Calculated properties

Q: What does r2SCAN-D4//ωB97X-D3(BJ) give for the gas-phase dissociation WPhF5 → WF5 + Ph (remark: not checked against measurements)?
A: The bond dissociation energy at 0 K is 2.64 eV.

Task: estimate the CCSD(T)//ωB97X-D3(BJ) result for the loss of CHCl from C2HCl3 to give CCl2 in the gas phase (parent molecule: trichloroethylene) (remark: not checked against measurements; a ground state's spin is unsure; spin-contaminated).
Answer: bond dissociation energy at 0 K 5.74 eV

Task: estimate the PBE0-D3(BJ)//ωB97X-D3(BJ) result for gas-phase ZnF2 fragmenting into ZnF and atomic fluorine (remark: not checked against measurements).
Answer: bond dissociation energy at 0 K 4.96 eV

Task: estimate the ωB97M-V//ωB97X-D3(BJ) result for the gas-phase dissociation Hf(vinyl)(OMe)3 → Hf(OMe)3 + C2H3 (remark: not checked against measurements).
Answer: bond dissociation energy at 0 K 3.78 eV